Calculated properties

At the r²SCAN level, a Ga atom (bonded to 4 O; 3.21 Å from the defect) at an O vacancy holding two H (charge +2; as one H on metal and a hydroxyl; the missing O was bonded to 2 Ga and 2 Zn; nearest metals Ga at 1.8 Å, Ga at 1.9 Å, Zn at 2.6 Å, Zn at 3.4 Å and Zn at 3.6 Å) in low-density amorphous InGaZnO4 (5.24 g/cm³) (remark: not checked against measurements; a learned potential made the glass; includes a lasting rearrangement of the glass; without the cell's charged background, about 0.2 eV higher per unit of positive charge; with the core hole its sign may differ) shows a Ga 1s binding energy shift in the initial-state approximation, relative to the Ga mean in the pristine film of 0.09 eV and an initial-state ΔBE(Ga 1s) vs. the same atom without the defect of 0.02 eV.